| Compound | Case | Theory | Remark | Result |
|---|---|---|---|---|
| reaction Ir(MeCp)* → Ir* + (MeCp)* on Ir(100) | - | harmonic transition-state theory on rev-vdW-DF2 | this method missed its lab check on barriers | log10 of the forward rate constant in s⁻¹ (200 °C) -2.7; log10 of the forward rate constant in s⁻¹ (300 °C) -0.2; log10 of the forward rate constant in s⁻¹ (400 °C) 1.6; log10 of the backward rate constant in s⁻¹ (300 °C, per site at unit coverages) -0.3 |
| reaction MoH2Cp2* → MoHCp2* + H* on Mo(321) precovered with 10.8 H per nm² | A = 1.67 nm² | harmonic transition-state theory on rev-vdW-DF2 | this method missed its lab check on clean surfaces' barriers; an adsorbate's ring lies on the surface, and has nearly left its metal; may be too fast, as any rise to the separated fragments isn't counted | log10 of the forward rate constant in s⁻¹ (200 °C) 12.4; log10 of the forward rate constant in s⁻¹ (300 °C) 12.5; log10 of the forward rate constant in s⁻¹ (400 °C) 12.5 |
| reaction Rh(C2H4)2(acac)* → Rh(CH3C(O)CHC(CH2)O)(C2H4)2* + H* on Rh(111) precovered with 5.7 NH per nm² | 1.57 nm² cell, acac: acetylacetonate | harmonic transition-state theory on optB88-vdW//rev-vdW-DF2 | the same calculation in rev-vdW-DF2 missed its lab check on clean surfaces' barriers; the barrier may be far too high, as the path may not begin at the reactant's lowest pose; may be too fast, as any rise to the separated fragments isn't counted | log10 of the forward rate constant in s⁻¹ (200 °C) -2.7; log10 of the forward rate constant in s⁻¹ (300 °C) -0.4; log10 of the forward rate constant in s⁻¹ (400 °C) 1.3 |
| Langmuir–Hinshelwood step NH3* + Cl* → NH2* + HCl* on the (0001) surface of Ru precovered with 5.9 Cl per nm² | A = 1.02 nm² | harmonic transition-state theory on optB88-vdW//rev-vdW-DF2 | the same calculation in rev-vdW-DF2 missed its lab check on clean surfaces' barriers | log10 of the forward rate constant in s⁻¹ (200 °C, per site at unit coverages) -8.0; log10 of the forward rate constant in s⁻¹ (300 °C, per site at unit coverages) -4.5; log10 of the forward rate constant in s⁻¹ (400 °C, per site at unit coverages) -2.0; log10 of the backward rate constant in s⁻¹ (300 °C, per site at unit coverages) 7.8 |